First-principles data

Pt1 S5 Se1 Sn2 [Cm], 2D sheet, 2 layers
functional: r2SCAN+D3(BJ)
remark: doubtful
ionization energy: 6.32 eV

Ag-In-Bi compound Ag2In3Bi [Fmm2], neutral Bi-site vacancy, 36-atom cell, from the pure elements
functional: DFT-PBEsol
defect formation energy: 0.60 eV